Simulation summary

| Crystal | Symmetry | System | Theory | Remark | Result |
|---|---|---|---|---|---|
| m-HfO2(001) on a-SiO2 | - | O atom (bonded to 1 Si at 1.62 Å and 2 Hf at 2.19 to 2.23 Å; 2.3 Å from the defect's centre; at the interface) at an O vacancy (charge +1; spin moment 1 μB; 0.7 Å into the monoclinic HfO2 from the interface) in a stack | HSE | one small model of the interface | O IAO charge (ground state) -0.85 e |
| Co | P6_3/mmc, no. 194 | free-standing (0001) slab, 1.19 nm thick,, thickness: 6 atomic layers, adsorbate: N (ordered, top side only), coverage: 9.6 atoms/nm² | GGA-PBEsol | - | DOS at E_F per conductor atom 0.996 states/(eV atom) |
| the gas-phase protolysis AlH(CH3)2 + PH3 → Al(CH3)2(PH2) + H2 | - | - | ωB97M-V//ωB97X-D3(BJ) | - | κ_Eckart (highest TS, 100 °C) 2.6; κ_Eckart (highest TS, 200 °C) 1.8; κ_Eckart (highest TS, 300 °C) 1.5; κ_Eckart (highest TS, 400 °C) 1.3 |
| gaseous Fe(OAc)3 | - | name: tris(acetato)iron | binary-encounter-Bethe (BEB) theory on G0W0 levels//ωB97X-D3(BJ) | not checked against measurements | maximum total ionisation cross section by electron impact 26.3 Å²; electron energy E_max at peak ionization cross section 91 eV |
| hydroxylated wurtzite ZnO(0001), with 5.6 bridging OH per nm² | - | surface Zn atom (bonded to 3 O, and to F of the adsorbate; 1.5 Å below the adsorbate-free surface's top heavy atom) beside intact adsorbed BF3, coverage 0.92 per nm² | r²SCAN ΔSCF on r²SCAN+rVV10 geometries | its lab check passed, but had no case like this; the slab has an unscreened polarization field; a bond of the surface opens | final-state (screening) contribution to the Zn 2p3/2 binding energy shift from the substrate line 0.26 eV |
| reaction Ir(CH2CHCHCH2)(Cp)* + O* → Ir(CH2CHCCH2)(Cp)* + OH* on Ir(111) precovered with 7.4 O per nm² | - | A = 1.61 nm² | optB88-vdW//rev-vdW-DF2 | the same calculation in rev-vdW-DF2 missed its lab check on clean surfaces' barriers; the barrier may be too high, as the path starts above the reactants' lowest state; a lower path, on which other bonds change too, may exist; the clean surface's cell may differ in width; the clean surface's value is doubtful | change in transition-state energy from the clean surface, with both energies relative to the gas 1.68 eV |
| gaseous Co(SiH3)(CO)⁺ | - | doublet, rearranged, cation of: carbonyl(silyl)cobalt | ωB97X-D3(BJ) | - | ZPE 0.879 eV; lowest normal-mode frequency (harmonic) 79 cm^-1; max. harmonic vib. freq. 2334 cm^-1 |
| hexagonal BN | - | N monovacancy, net magnetization 0 μB (q = +1), 1 μB (q = 0) | HSE | other motions may carry the capture; such barriers missed their lab check, and real ones can be far lower | activation barrier for capture of an electron at charge +1, Marcus model 0.74 eV |
| clean (001)-oriented monoclinic HfO2 surface | - | Si atom (bonded to 2 N and 2 C) of intact adsorbed SiMe2(NMe2)2, at a coverage of 0.95/nm² | PBEsol ΔSCF on r²SCAN+rVV10 geometries | its lab check passed, but had no case like this; the surface is metastable, as it has a lower form; a bond of the surface opens | BE(Si 2p3/2) relative to E_vac of the surface prior to adsorption (single-line experimental calibration) 106.71 eV |
| initially bare amorphous Al2O3 surface after substitution of 2 Cl for each of 5.4 O atoms per nm² | - | reaction O(surface) + Cl2(g) → 2 Cl(surface) + 1/2 O2(g), cell area 1.11 nm² | r²SCAN+rVV10 | not checked against measurements; a rebuilt layer, which a real surface needn't reach; one patch of a glass that a learned potential made | avg. reaction energy, zero to current coverage -0.31 eV |
| unmodified RuAl (110) surface | - | ordered monolayer of the thiol C12H10S (R-SH → RS* + ½ H2, R = biphenyl-4-yl), 3.99 molecules/nm², 2 per cell | optB88-vdW on rev-vdW-DF2 geometries | not checked against measurements; r2SCAN+rVV10's magnetism here may be an artefact; noisy by about 0.05 eV | work function of the surface without the monolayer 4.91 eV |
| additional platinum atom in the amorphous Ti35Al15N50 matrix | - | seeded in the largest open-volume sites and relaxed, site-averaged | r²SCAN | this method missed its lab check; a learned potential made the glass; other atoms move most in some hops; the glass settled further at some sites; single hops understate the barrier to diffusion | smallest single-jump activation barrier 1.48 eV; transition-state solution energy for the easiest hop, relative to bulk platinum 1.54 eV |
| aqueous oxidation of the Si-H bond of Si(OSiH3)2(SiH3)-H (a cluster model of silicon's native oxide) by peracetic acid with HF | - | multi-step oxidation pathway, 3 extra explicit waters, 1 mol L⁻¹ pre-associated etchant | ωB97M-V/C-PCM//B3LYP-D4 | this method missed its lab check; the change with temperature is unreliable | lg(k/s⁻¹) per bond from Eyring theory at 80 °C and c(preassociated etchant) = 1 mol/L -5.6 |
| hydroxylated bixbyite In2O3(111), OH_br density = 3.4 nm⁻² (br = bridging) | - | reaction O-SnMe3* + H2O → O-SnMe2(OH)* + CH4 (co-reactant's ligand exchange; following O-H* + SnMe4 → O-SnMe3* + CH4; the grafted Sn is bonded to one O of the surface), surface supercell of 1.78 nm² | transition-state theory on rev-vdW-DF2//r²SCAN+rVV10 | r2SCAN+rVV10 missed its lab check on barriers; a higher saddle may lie on the way; the barrier may be largely the molecule's release from another site | log10 of the reaction rate per free site in s⁻¹ from the gas at 1 Torr and 200 °C -7.6; log10 of the reaction rate per free site in s⁻¹ from the gas at 1 Torr and 300 °C -6.1; log10 of the reaction rate per free site in s⁻¹ from the gas at 1 Torr and 400 °C -5.1; log10 of the rate constant in s⁻¹ from the adsorbed state at 100 °C -9.9; log10 of the rate constant in s⁻¹ from the adsorbed state at 200 °C -5.3; log10 of the rate constant in s⁻¹ from the adsorbed state at 300 °C -2.2 |
| Mo2C | Pbcn, no. 60 | isotypic with ζ-Fe2N, a < c < b, shear on (100) toward [001], fully relaxed except for the applied shear | r²SCAN | - | interatomic distance of the most elongated Mo-C neighbor pair at 15.8% applied shear strain 2.196 Å; interatomic distance of the most elongated Mo-C neighbor pair at 17.5% applied shear strain 2.204 Å; interatomic distance of the most elongated Mo-C neighbor pair at 19.2% applied shear strain 2.215 Å; interatomic distance of the most elongated Mo-C neighbor pair at 21% applied shear strain 2.223 Å |
| the reactant complex of the gas-phase protolysis Ga(CH3)2(NH2) + NH3 → Ga(CH3)(NH2)2 + CH4 | - | singlet | PBE0-D3(BJ)//ωB97X-D3(BJ) | not checked against measurements | enthalpy minus the summed enthalpies of the isolated reactants, all at 298 K -60.0 kJ mol⁻¹ |
| amorphous mixed oxide of indium, gallium and zinc in the atomic proportions 4:1:1 | - | In atom (bonded to 5 O; 3.76 Å from the defect) at an O vacancy holding one H (charge -1; as H on metal; the missing O was bonded to 4 In; nearest metals In at 1.8 Å, In at 2.1 Å, In at 2.5 Å, In at 2.5 Å and Ga at 3.4 Å) | HSE06 on r²SCAN geometries | such values missed their lab check, which had only other elements; a learned potential made the glass; it may ionize in a larger cell; metals trap two of the electrons, and in HSE06 such forms are almost never as stable as charge +1 | C_Q (e²qQ/h) of ¹¹⁵In 253 MHz |
| β-Si3N4(0001) surface with 6.0 NH2 and 6.0 NH groups per nm² | - | etch step (*N)SiF3 + HF(g) + HF(g) → *NH + HF(g) + SiF4(g) (HF breaking the last Si-N back bond, with a second HF as the proton's relay; once the site has reacted with 2 HF; the site also has a dative bond), cell area 1.50 nm² | rev-vdW-DF2//r²SCAN+rVV10 | r2SCAN+rVV10 missed its lab check on barriers; a higher saddle may lie on the way; a lower path may exist; other bonds change too; the reference surface relaxed to a lower form; the saddle covers only a later part of the step | activation energy E_a, referenced to the adsorbed state 2.08 eV |
| amorphous mixed oxide of indium, gallium and zinc in the atomic proportions 3:1:1 | - | In atom (bonded to 6 O at 2.08 to 2.52 Å), pristine structure from quench run 8 | HSE06 on r²SCAN geometries | such values missed their lab check, which had only other elements; a learned potential made the glass | C_Q (e²qQ/h) of ¹¹⁵In 216 MHz |
| HfN | Fm-3m, no. 225 | Rh solute, Δμ_i ≤ 0 and vacancy E_f ≥ 0 as the only bounds on the rich limits, no limits from other compounds | optB86b-vdW on r²SCAN geometries | the same calculation in r2SCAN missed its lab check | activation energy for Hf-vacancy-mediated diffusion at equilibrium under Hf-rich conditions, referenced to the most stable site 5.32 eV; equilibrium E_a for N-vacancy-assisted diffusion from the ground-state site, Hf-rich 3.29 eV; equilibrium E_a for Hf-vacancy-assisted diffusion from the ground-state site, N-rich 2.83 eV; activation energy for N-vacancy-mediated diffusion at equilibrium under N-rich conditions, referenced to the most stable site 7.43 eV |
| SiH3N(CH3)2* on Si-terminated NiSi2(111) precovered by N(CH3)2* at 3.5 nm⁻² | - | A = 1.15 nm² | rev-vdW-DF2 | - | net charge of the adsorbed species by Bader analysis -0.02 e; work-function difference between the surface with and without the adsorbate 0.18 eV; highest harmonic vibrational frequency of the adsorbate 2987 cm^-1 |
| Mg3CdTe4 | P-43m | Re on Mg's site, an ordered alloy, in the growth that favours it most, with chemical potentials relative to the elements of 0 eV for Re and -1.81 eV for Mg | r²SCAN+rVV10 with HSE06 band edges | not checked against measurements | charge-state +2 formation energy (E_F at the VB maximum) 2.01 eV; charge-state +1 formation energy (E_F at the VB maximum) 2.63 eV; charge-state -1 formation energy (E_F at the VB maximum) 6.54 eV; charge-state -2 formation energy (E_F at the VB maximum) 10.10 eV |
| reaction [Ce(H2O)8]³⁺ + C3H6NO3⁻ ⇌ [Ce(C3H6NO3)(H2O)6]²⁺ + 2 H2O in aqueous solution | - | ligand, in any protonation state: L-serinate | r²SCAN-D4/SMD//B3LYP-D4 with 12 explicit outer waters | the same calculation in ωB97M-V/SMD missed its lab check; the method's mean absolute error on like measurements is 2.9 log units; Ce's f orbital was held fixed, which can move it by several kJ/mol | log10 of the association constant at 25 °C 7.1 |
| In-Ga-O in the amorphous phase (In:Ga at. ratio 1:5) | - | Ga atom (bonded to 5 O; 2.48 Å from the defect) at interstitial H (charge -1; as a hydroxyl; nearest metals Ga at 2.5 Å, Ga at 2.5 Å, Ga at 2.6 Å, Ga at 2.6 Å and Ga at 2.9 Å) | LAK on r²SCAN geometries | such values missed their lab check; a learned potential made the glass; metals trap two of the electrons, and in HSE06 such forms are almost never as stable as charge +1; includes a lasting rearrangement of the glass | C_Q(⁷¹Ga) -21.6 MHz |